1. ordered Cd<sub>0.5</sub>Zn<sub>0.5</sub>S [#115], (110) biaxial strain, ε = -0.8%: GGA-PBEsol lowest zone-center optical phonon frequency (negative if imaginary) 43.33 1/cm, mean electronic dielectric constant ε<sub>∞</sub> 6.271, long-wavelength refractive index n<sub>∞</sub> averaged over polarisation directions 2.504
2. V<sub>5</sub>Mo [#164]: r2SCAN+SOC density of electronic states g(E) within roughly 0.2 eV on either side of the Fermi level 1.404 states/eV per atom
3. ZrTaGa4 [P6/mmm]: r²SCAN density of electronic states g(E) within roughly 0.2 eV on either side of the Fermi level 0.778 states/eV per atom
4. BeCuGaTe<sub>3</sub> [#9]: MS1 (remark: doubtful: it includes the strain energy of another functional's geometry) formation energy -0.32 eV/atom
5. ordered Sn<sub>0.75</sub>Ge<sub>0.25</sub>Te [#69]: TPSSh (remark: doubtful: it includes the strain energy of another functional's geometry) E − E(P2/c ordering) 0.68 meV atom⁻¹
6. Ba2VMoO6 [Fm-3m], at 10 GPa: PET-OMat-S (machine-learned potential) atomic volume 12.8 Å³/atom
7. In<sub>4</sub>BP<sub>5</sub> [#160]: r²SCAN formation energy -0.12 eV/atom
8. AgCuHgGeTe<sub>4</sub> [#82], [110] axis strained uniaxially by +0.8%: GGA-PBEsol atomic volume 29.6 Å³/atom